DFT results

Crystal  System  Theory  Remark  Result
amorphous In-Ga oxide (In:Ga = 2:1)  In atom (bonded to 5 O; to 6 O without the defect; 2.65 Å from the defect) at an O vacancy (charge +2; the missing O was bonded to 4 In; nearest metals In at 2.2 Å, In at 2.4 Å, In at 2.6 Å, In at 2.7 Å and In at 3.5 Å)  HSE06 on r²SCAN geometries  such values missed their lab check, which had only other elements; a learned potential made the glass  quadrupole coupling C_Q of ¹¹⁵In -224 MHz
amorphous InGaZnO4 (cooled at 3 K/ps)  In atom (bonded to 6 O; 2.77 Å from the defect) at interstitial H (charge +1; as a hydroxyl; nearest metals Ga at 2.3 Å, Ga at 2.6 Å, In at 2.8 Å, Zn at 2.9 Å and In at 3.0 Å)  HSE06 on r²SCAN geometries  such values missed their lab check, which had only other elements; a learned potential made the glass; includes a lasting rearrangement of the glass  quadrupole coupling C_Q of ¹¹⁵In -208 MHz
amorphous In-Ga oxide (In:Ga = 1:2)  In atom (bonded to 6 O at 2.08 to 2.38 Å), defect-free, quenched sample 8  r²SCAN  such values missed their lab check, which had only other elements; a learned potential made the glass  quadrupole coupling C_Q of ¹¹⁵In 197 MHz; field-gradient asymmetry η 0.87
amorphous In-Ga-Zn-O (In:Ga:Zn = 4:1:1)  In atom (with a share of the trapped electrons; neighbours O at 2.10, 2.19, 2.21, 2.34 and 2.50 Å; nearest metal In at 2.74 Å; 2.72 Å from the defect) at interstitial H (charge -1; as a hydroxyl; nearest metals In at 2.6 Å, In at 2.7 Å, In at 2.7 Å, In at 3.0 Å and In at 3.1 Å)  HSE06 on r²SCAN geometries  such values missed their lab check, which had only other elements; a learned potential made the glass; it may ionize in a larger cell; metals trap two of the electrons, and in HSE06 such forms are almost never as stable as charge +1; the sign means little, as η is near 1  quadrupole coupling C_Q of ¹¹⁵In 333 MHz; field-gradient asymmetry η 0.94
amorphous In-Ga-Zn-O (In:Ga:Zn = 3:2:1)  In atom (bonded to 6 O; 3.74 Å from the defect) at an O vacancy with one H 6.8 Å away (charge +1; as H on metal; the missing O was bonded to 2 In, 1 Ga and 1 Zn; the metals nearest to the vacant site are Zn at 1.9 Å, In at 1.9 Å, Ga at 2.3 Å, In at 2.5 Å and In at 3.4 Å)  LAK on r²SCAN geometries  such values missed their lab check, which had only other elements; a learned potential made the glass; includes a lasting rearrangement of the glass  quadrupole coupling C_Q of ¹¹⁵In 208 MHz
amorphous In-Ga-Zn oxide (In:Ga:Zn = 2:1:1)  In atom (bonded to 4 O; 3.86 Å from the defect) at interstitial H (charge -1; as a hydroxyl; nearest metals Zn at 2.6 Å, Ga at 2.7 Å, In at 2.7 Å, In at 2.7 Å and Zn at 3.1 Å)  HSE06 on r²SCAN geometries  such values missed their lab check, which had only other elements; a learned potential made the glass; it may ionize in a larger cell; metals trap two of the electrons, and in HSE06 such forms are almost never as stable as charge +1  quadrupole coupling C_Q of ¹¹⁵In 166 MHz
amorphous In-Ga-Zn-O (In:Ga:Zn = 3:1:1)  In atom (with a share of the trapped electrons; neighbours O at 2.10, 2.13, 2.21 and 2.22 Å; nearest metal Zn at 3.00 Å; 1.62 Å from the defect) at an O vacancy (charge 0; the missing O was bonded to 2 In and 2 Zn; nearest metals In at 1.6 Å, In at 1.8 Å, Zn at 2.3 Å, Zn at 2.5 Å and Zn at 3.2 Å)  HSE06 on r²SCAN geometries  such values missed their lab check, which had only other elements; a learned potential made the glass; includes a lasting rearrangement of the glass; the sign means little, as η is near 1  quadrupole coupling C_Q of ¹¹⁵In -100 MHz; field-gradient asymmetry η 0.93
amorphous In-Ga-Zn-O (In:Ga:Zn = 5:1:6)  In atom (bonded to 6 O at 2.07 to 2.58 Å), pristine structure from quench run 6  r²SCAN  such values missed their lab check, which had only other elements; a learned potential made the glass  quadrupole coupling C_Q of ¹¹⁵In 249 MHz; field-gradient asymmetry η 0.56
amorphous In-Ga-Zn-O (In:Ga:Zn = 2:1:3)  In atom (with a share of the trapped electrons; neighbours O at 2.11, 2.19, 2.26 and 2.57 Å; nearest metal Zn at 2.57 Å; 1.8 Å from the defect) at an O vacancy holding one H (charge -1; as H on metal; the missing O was bonded to 1 In and 2 Zn; nearest metals Zn at 1.2 Å, In at 1.8 Å, Zn at 2.0 Å, Zn at 3.2 Å and Zn at 3.3 Å)  HSE06 on r²SCAN geometries  such values missed their lab check, which had only other elements; a learned potential made the glass; it may ionize in a larger cell; metals trap two of the electrons, and in HSE06 such forms are almost never as stable as charge +1  quadrupole coupling C_Q of ¹¹⁵In 454 MHz; field-gradient asymmetry η 0.80
amorphous In-Zn-O with In:Zn = 5:1  In atom (bonded to 6 O; 3.73 Å from the defect) at an O vacancy holding two H (charge +2; as one H on metal and a hydroxyl; the missing O was bonded to 2 In and 1 Zn; nearest metals Zn at 1.8 Å, In at 2.2 Å, In at 2.5 Å, In at 3.4 Å and In at 3.4 Å)  r²SCAN  such values missed their lab check, which had only other elements; a learned potential made the glass; the sign means little, as η is near 1  quadrupole coupling C_Q of ¹¹⁵In 169 MHz; field-gradient asymmetry η 0.92
amorphous In-Zn-O with In:Zn = 1:2  In atom (bonded to 5 O at 2.02 to 2.26 Å), pristine structure from quench run 5  HSE06 on r²SCAN geometries  such values missed their lab check, which had only other elements; a learned potential made the glass; the sign means little, as η is near 1  quadrupole coupling C_Q of ¹¹⁵In 265 MHz
amorphous In-Zn-O with In:Zn = 2:1  In atom (bonded to 5 O; 2.74 Å from the defect) at interstitial H (charge -1; as a hydroxyl; nearest metals Zn at 2.1 Å, Zn at 2.4 Å, In at 2.7 Å, In at 2.8 Å and In at 2.9 Å)  HSE06 on r²SCAN geometries  such values missed their lab check, which had only other elements; a learned potential made the glass; it may ionize in a larger cell; metals trap two of the electrons, and in HSE06 such forms are almost never as stable as charge +1  quadrupole coupling C_Q of ¹¹⁵In -257 MHz
amorphous In-Ga-Zn oxide (In:Ga:Zn = 2:1:2)  In atom (bonded to 5 O at 2.14 to 2.25 Å), defect-free, quenched sample 7  HSE06 on r²SCAN geometries  such values missed their lab check, which had only other elements; a learned potential made the glass  quadrupole coupling C_Q of ¹¹⁵In 267 MHz
glassy In2O3  In atom (bonded to 7 O; 3.65 Å from the defect) at an O vacancy with one H 2.1 Å away (charge -1; as H on metal; the missing O was bonded to 3 In; the metals nearest to the vacant site are In at 1.6 Å, In at 1.8 Å, In at 2.1 Å, In at 3.6 Å and In at 3.8 Å)  r²SCAN  such values missed their lab check, which had only other elements; a learned potential made the glass; it may ionize in a larger cell; metals trap two of the electrons, and in HSE06 such forms are almost never as stable as charge +1  quadrupole coupling C_Q of ¹¹⁵In 105 MHz; field-gradient asymmetry η 0.57
amorphous In-Zn oxide (In:Zn = 1:1)  In atom (bonded to 6 O; 3.68 Å from the defect) at an O vacancy holding two H (charge 0; as two H on metals; the missing O was bonded to 2 In and 2 Zn; nearest metals Zn at 2.0 Å, In at 2.1 Å, Zn at 2.5 Å, In at 2.7 Å and In at 3.4 Å)  LAK on r²SCAN geometries  such values missed their lab check, which had only other elements; a learned potential made the glass; the structure isn't a minimum in HSE06; the sign means little, as η is near 1  quadrupole coupling C_Q of ¹¹⁵In -36 MHz
amorphous In-Ga oxide (In:Ga = 3:1)  In atom (bonded to 7 O at 2.14 to 2.40 Å), defect-free, quenched sample 5  HSE06 on r²SCAN geometries  such values missed their lab check, which had only other elements; a learned potential made the glass  quadrupole coupling C_Q of ¹¹⁵In -200 MHz